[DFT-PBE] indium gallium aluminum nitride (In2Ga3Al3N8) (space group Pm, #6), +2.25% shear, axes [001] and [010] (remark: doubtful: the differences between the cells may be largely numerical noise or rounding): me* = 0.17 m0
[r2SCAN+D3(BJ)] potassium scandium zirconium oxide (KScZr2O6) (space group Amm2, #38): me* = 1.63 m0
[DFT-PBE] barium zirconium titanium oxide (Ba3ZrTi2O9) (space group Pmm2, #25): me* = 0.76 m0
[optB88-vdW] ordered MoS1.75Se0.25 (space group P3m1, #156), under an applied pressure of 4 GPa: me* = 0.56 m0
[DFT-PBE] magnesium zinc sulfide (MgZn5S6) (space group P3m1, #156): me* = 0.19 m0
[PBE+D3(BJ)-ATM] wurtzite MgO (space group P6_3mc, #186): me* = 0.34 m0
[DFT-r2SCAN] Hf2SnSiO8 (space group I-4m2, #119): me* = 0.57 m0
[DFT-PBE] lead zirconium oxide (PbZrO3) (space group I4/m, #87): me* = 0.43 m0
[DFT-PBE] BN, ultrathin sheet (remark: doubtful): me* = 0.95 m0
[DFT-PBEsol] calcium magnesium platinum oxide (CaMgPt3O8) (space group R3m, #160): me* = 1.10 m0
[DFT (LDA)] potassium bismuth hafnium oxide (KBiHf2O6) (space group Fm-3m, #225) (remark: doubtful): me* = 0.25 m0
[DFT-PBEsol] barium strontium zirconium oxide (BaSrZr2O6) (space group I-42m, #121): me* = 0.70 m0
[DFT-PBEsol] Rb2BaZnF6 (space group P4/mmm): me* = 0.56 m0
[DFT-PBEsol] Zn2Te3O8 (space group C2/c), +2% biaxial strain in the (001) plane: me* = 1.13 m0
[DFT-PBEsol] rock-salt PbTe (space group Fm-3m): me* = 0.12 m0; vs experimental value: electron mass = 0.21 m_e (halite, density-of-states)
[DFT-PBE] Ge4SSeTe2 (space group C2/m, #12) (remark: doubtful: the gap is so narrow that the bands may be inverted): me* = 0.11 m0